According to optPBE-vdW, PdAl2 (No. 225) has a theoretical electronic band gap of 0.00 eV.

According to AM05, Rb3AuCl2 (No. 139) has a theoretical electronic band gap of 2.99 eV.